First-principles data

We ran r²SCAN on LiPuZrS4 (space group Imma) and found that its number of electrons in occupied 6d states per Pu atom is 2.0, its number of electrons in occupied 5f states per Pu atom is 5.3, its band center ε_5f − E_F of occupied Pu states is -1.00 eV, its number of electrons in occupied 4d states per Zr atom is 2.5, its number of electrons in occupied 3p states per S atom is 4.7 and its band center ε_3p − E_F of occupied S states is -3.44 eV. When Sr2IrNbO6 (space group C2/m) is calculated with r²SCAN, the number of electrons in occupied 5d states per Ir atom is 7.0, the occupied Ir 5d band center relative to the valence band maximum is -2.95 eV, the number of electrons in occupied 4d states per Nb atom is 2.7, the occupied Nb 4d band center relative to the valence band maximum is -5.65 eV, the number of electrons in occupied 2p states per O atom is 5.0 and the occupied O 2p band center relative to the valence band maximum is -4.54 eV. When La5Ru2Ir (space group I4/mcm) is calculated with r²SCAN, the number of electrons in occupied 5d states per Ir atom is 8.1 and the band center ε_5d − E_F of occupied Ir states is -2.08 eV. When La2RuCu3Ga4 (space group P-4m2) is calculated with r²SCAN, the number of electrons in occupied 5d states per La atom is 2.1, the band center ε_5d − E_F of occupied La states is -2.48 eV, the number of electrons in occupied 4f states per La atom is 0.2, the band center ε_4f − E_F of occupied La states is -1.69 eV, the number of electrons in occupied 4d states per Ru atom is 7.5 and the band center ε_4d − E_F of occupied Ru states is -2.04 eV. When ZrCr2Al4 (space group I4/mmm) is calculated with r²SCAN, the number of electrons in occupied 4d states per Zr atom is 3.3, the band center ε_4d − E_F of occupied Zr states is -1.88 eV, the number of electrons in occupied 3d states per Cr atom is 5.1, the band center ε_3d − E_F of occupied Cr states is -2.53 eV, the number of electrons in occupied 3p states per Al atom is 2.3 and the band center ε_3p − E_F of occupied Al states is -3.57 eV. We ran r2SCAN+rVV10 on Rb3Ce2InSe6 (space group C2/m) and found that its number of electrons in occupied 4p states per Rb atom is 6.0, its occupied Rb 4p band center relative to the valence band maximum is -11.81 eV, its number of electrons in occupied 5d states per Ce atom is 1.7, its number of electrons in occupied 4f states per Ce atom is 1.2, its occupied Ce 4f band center relative to the valence band maximum is -0.26 eV and its number of electrons in occupied 5s states per In atom is 1.0. We ran r2SCAN+rVV10 on Y8PTe3Se3 (space group R-3m) and found that its number of electrons in occupied 5p states per Te atom is 4.5, its band center ε_5p − E_F of occupied Te states is -4.27 eV, its number of electrons in occupied 4p states per Se atom is 4.5 and its band center ε_4p − E_F of occupied Se states is -5.24 eV. When Fr2ZrTe3O12 (space group R-3m) is calculated with r²SCAN, the number of electrons in occupied 2p states per O atom is 5.0 and the occupied O 2p band center relative to the valence band maximum is -2.16 eV. When Ca3Pt2Al2 (space group Pbcm) is calculated with r²SCAN, the number of electrons in occupied 5d states per Pt atom is 9.3, the band center ε_5d − E_F of occupied Pt states is -3.47 eV, the number of electrons in occupied 3p states per Al atom is 2.8 and the band center ε_3p − E_F of occupied Al states is -2.20 eV. We ran r2SCAN+rVV10 on LaGaSe2 (space group C2) and found that its number of electrons in occupied 5d states per La atom is 1.9, its number of electrons in occupied 4f states per La atom is 0.2, its occupied La 4f band center relative to the valence band maximum is -1.79 eV, its number of electrons in occupied 4s states per Ga atom is 1.4, its occupied Ga 4s band center relative to the valence band maximum is -4.93 eV and its number of electrons in occupied 4p states per Ga atom is 1.5. We ran r2SCAN+rVV10 on Sr3Ca3TiS8 (space group R-3m) and found that its number of electrons in occupied 3d states per Ti atom is 2.5, its number of electrons in occupied 3p states per S atom is 5.3 and its occupied S 3p band center relative to the valence band maximum is -1.54 eV. We ran r²SCAN on Ba6Ag3Ge5 (space group Cm) and found that its number of electrons in occupied 5p states per Ba atom is 6.0, its band center ε_5p − E_F of occupied Ba states is -13.90 eV, its number of electrons in occupied 4d states per Ag atom is 9.9, its band center ε_4d − E_F of occupied Ag states is -4.74 eV, its number of electrons in occupied 4s states per Ge atom is 1.7 and its band center ε_4s − E_F of occupied Ge states is -7.85 eV. When PbCd2MnCl8 (space group P2/m) is calculated with r2SCAN+U+rVV10, the number of electrons in occupied 6s states per Pb atom is 2.0, the occupied Pb 6s band center relative to the valence band maximum is -5.83 eV, the number of electrons in occupied 6p states per Pb atom is 1.3, the number of electrons in occupied 4d states per Cd atom is 10, the occupied Cd 4d band center relative to the valence band maximum is -7.27 eV and the number of electrons in occupied 3d states per Mn atom is 5.2. We ran r2SCAN+rVV10 on KCaIBr2 (space group Cmcm) and found that its number of electrons in occupied 3p states per K atom is 6.0, its occupied K 3p band center relative to the valence band maximum is -12.74 eV, its number of electrons in occupied 5p states per I atom is 5.7, its occupied I 5p band center relative to the valence band maximum is -1.22 eV, its number of electrons in occupied 4p states per Br atom is 5.8 and its occupied Br 4p band center relative to the valence band maximum is -1.93 eV. We ran r2SCAN+rVV10 on Ba2BiAt (space group R-3m) and found that its number of electrons in occupied 5p states per Ba atom is 6.0, its occupied Ba 5p band center relative to the valence band maximum is -13.45 eV, its number of electrons in occupied 6s states per Bi atom is 1.8, its occupied Bi 6s band center relative to the valence band maximum is -8.97 eV, its number of electrons in occupied 6p states per Bi atom is 5.0 and its occupied Bi 6p band center relative to the valence band maximum is -0.45 eV. We ran r2SCAN+rVV10 on CsTl3U2Te6 (space group C2/m) and found that its number of electrons in occupied 5f states per U atom is 2.9, its occupied U 5f band center relative to the valence band maximum is -0.64 eV, its number of electrons in occupied 5s states per Te atom is 1.7, its occupied Te 5s band center relative to the valence band maximum is -10.51 eV, its number of electrons in occupied 5p states per Te atom is 4.4 and its occupied Te 5p band center relative to the valence band maximum is -1.96 eV.